(Br3)(AsF6) (P-1)
functional: r²SCAN+rVV10
principal component of the electric field gradient at the arsenic site: -2.50 ×10²¹ V/m²
As quadrupolar asymmetry parameter η_Q: 0.84
magnitude of C_Q(As): 18.8 MHz
maximum arsenic nuclear quadrupole resonance (NQR) frequency: 10.4 MHz